| Crystal | Case | Theory | Remark | Result |
|---|---|---|---|---|
| Ge(001)-(2×1):H surface, apart from the reacting sites | reaction SnH2* → Sn* + H2(g) (elimination from an adsorbed fragment; the group's H leaves with one of its own H atoms) bridging neighbouring atoms of two dimers in one row (Ge and Ge), periodic surface cell, 2.56 nm² | RPBE//r2SCAN+rVV10 | not checked against measurements | forward activation energy 1.48 eV; Ea,rev (from adsorbed products) 1.27 eV |
| baddeleyite (ZrO2) | La_Zr-Cl_O pair, energetically preferred configuration in each charge state | DD-r2SCAN | the supercell may bias an open shell's anisotropy; unreliable, as a carrier is only weakly bound; not checked against measurements | sensitivity of the defect formation energy to biaxial tensile strain in the (001) plane, charge state -1, electron chemical potential at the VBM -494 meV/%; slope of defect formation energy vs. tensile strain, uniaxial stress along [100], charge -1, Fermi level at the valence band edge -115 meV/% |
| GeH4 on fluorinated rutile TiO2(110) (5.2 terminal F and 5.2 bridging F per nm²) | coverage 0.87 per nm², reacted: split into GeH2F2 (with F2 from the surface, unbound) and H2 (unbound), 2 Ge-H bonds opened and 1 H-H bond formed | HSE06-D3//r2SCAN+rVV10 | not checked against measurements; electrons probably enter the slab's conduction band, so it's sensitive to the cell and method; depends on the slab's thickness; the surface is metastable, as it has a lower form; other products may be lower | adsorption energy with surface reaction, referenced to the gas-phase molecule (exothermic negative) -0.62 eV |
| bare wurtzite ZnO(10-10) surface | surface O atom (bonded to H and 3 Zn; level with the adsorbate-free surface's top heavy atom) beside the adsorbed product of the step N2H4 → NHNH2* + H* (N2H4 dissociates at a bond to H), areal coverage of 0.75 per square nanometer | r2SCAN ΔSCF on r2SCAN+rVV10 geometries | the product may have lower forms | BE(O 1s) relative to E_vac of the surface prior to adsorption (single-line experimental calibration) 537.28 eV; XPS chemical shift of O 1s from the substrate component 1.81 eV; initial-state O 1s chemical shift referenced to the substrate signal 0.73 eV; relaxation contribution to the O 1s chemical shift with respect to the substrate peak 1.08 eV |
| 2H-AlN | Re_Al center, charge +2, spin 1, about C3v symmetry, nucleus: Al with 4 N at 1.85 to 1.97 Å, 3.05 Å from the atom with the most spin, mean of 3 alike | PBEsol on HSE06 geometries | the isotropic part lacks core polarization | ²⁷Al isotropic hyperfine coupling constant 17.7 MHz; b(²⁷Al) = (A∥ − A_iso)/2 1.51 MHz |
| gas-phase ligand exchange between ZnH(C2H5) and SiH4 to form ZnH2 and SiH3CH2CH3 | - | PW6B95-D3(BJ)//ωB97X-D3(BJ) | not checked against measurements | ΔH‡(298 K) relative to separated reactants on the singlet surface 120.8 kJ mol⁻¹ |
| amorphous In-Ga-Zn oxide (In:Ga:Zn = 3:2:1) | In atom (bonded to 5 O and 1 H; to 5 O without the defect; 2.02 Å from the defect) at an O vacancy with one H 2.4 Å away (charge -1; as H on metal; the missing O was bonded to 1 In, 1 Ga and 2 Zn; the metals nearest to the vacant site are In at 1.7 Å, In at 1.9 Å, Ga at 2.5 Å, In at 2.5 Å and In at 3.4 Å) | DFT-r2SCAN | such values missed their lab check, which had only other elements; a learned potential made the glass; it may ionize in a larger cell; metals trap two of the electrons, and in HSE06 such forms are almost never as stable as charge +1; the sign means little, as η is near 1 | QCC C_Q for In-115 217 MHz; EFG asymmetry parameter η 0.91 |
| low-cristobalite SiO2(101) (single-silanol coverage: 4.9 nm⁻²) | band of the Si-O stretch of OH bonded to Si (one mode per cell) at the reacting site after the step O-H* + RuCp2 → O-Ru(C5H5)* + CpH, supercell cross-section 1.6 nm² | r2SCAN+rVV10 | not checked against measurements; the product may have lower forms | IIR per cell (E ⊥ surface) 54 km/mol |
| SiH(CH3)3(ads) → Si(CH3)3(ads) + H(ads) on Mo(110) at a (CH3)3CN precoverage of 2.9 nm⁻² | cell cross-section 1.75 nm^2 | harmonic transition-state theory on rev-vdW-DF2 | this method missed its lab check on clean surfaces' barriers; any barrier to entering the layer is left out; the saddle is mainly another motion than the bond's breaking; may be too fast, as any rise to the separated fragments isn't counted | log10 of the reactive sticking probability at 300 °C, assuming no blocking by the layer -6.9 |
| interstitial H in amorphous In-Zn oxide (In:Zn = 2:1) | 168-atom sample no. 6 | r2SCAN + transition-state theory | a learned potential made the glass; the activation energy is too high, to judge by measurements; corrected for the glass's own relaxation | log10 diffusion coefficient (cm²/s) of the defect with charge +1 at T = 100 °C -14.5; log10 diffusion coefficient (cm²/s) of the defect with charge +1 at T = 200 °C -11.8; log10 diffusion coefficient (cm²/s) of the defect with charge +1 at T = 300 °C -10.0; log10 diffusion coefficient (cm²/s) of the defect with charge +1 at T = 400 °C -8.8 |
| O vacancy in the vicinity of the a-SiO2/a-La2O3 interface | 3.3 Å from interface 2 in a-SiO2, coordinated by 2 Si | DFT-HSE06 | one site in one model; a nearby site is lower; a lower state of another sort isn't counted; this method missed its lab check | +2/0 trap level above the valence band edge of amorphous La2O3 1.13 eV; (+2/0) charge transition level below the CBM of amorphous La2O3 3.60 eV; +2/0 trap level above the valence band edge of amorphous SiO2 3.32 eV; (+2/0) charge transition level below the CBM of amorphous SiO2 4.15 eV |
| non-crystalline Ga-Zn oxide of metal composition Ga:Zn = 1:1 | Zn atom (bonded to 4 O at 1.91 to 2.04 Å), pristine, quenched model 6 | HSE06 on r2SCAN geometries | such values missed their lab check; a learned potential made the glass | nuclear quadrupole coupling constant C_Q of ⁶⁷Zn -17.4 MHz |
| gaseous MgCp(SiH3)⁻ | doublet, anion of: (cyclopentadienyl)(silyl)magnesium | ωB97X-D3(BJ) | - | shortest Mg–C bond length (central atom to ligand) 2.467 Å; longest center-to-ligand Mg–C distance 2.487 Å; interatomic distance d(Mg-Si) 2.646 Å; ∠(Cp_cent–Mg–Si) 118 degrees |
| clean Rh(111) | ordered monolayer of the alkyne C14H26 (R-C≡CH → RCC* + ½ H2, R = dodecyl), molecules packed at 4.6 per nm², 2 to a cell | rev-vdW-DF2 | this kind of calculation missed its lab check; such changes were mostly too negative | coating-induced work function change -1.46 eV |
| clean TiN(100) | surface Ti atom (bonded to 5 N, and to Cl of the adsorbate; 0.1 Å above the adsorbate-free surface's top heavy atom) beside the adsorbed product of the step TiCl4 → TiCl3* + Cl*, areal coverage of 0.86 per square nanometer | RPBE ΔSCF on r2SCAN+rVV10 geometries | its lab check passed, but had no case like this; not fully relaxed in its magnetic state; its calibration, in a metal, may not carry over; the product may have lower forms | Ti 2p3/2 binding energy (referenced to the Fermi level, calibrated to one measured line) 455.26 eV |
| clean Re(0001) | ordered monolayer of the carboxylic acid C7H6O2 (R-COOH → RCOO* + ½ H2, R = phenyl), molecules packed at 4.36 per nm², 2 to a cell | rev-vdW-DF2 | this kind of calculation missed its lab check; such tilts were far too large; a ring has leant over, and binds through its carbons | mean polar angle of the tail axes w.r.t. the surface normal 40.5 degrees |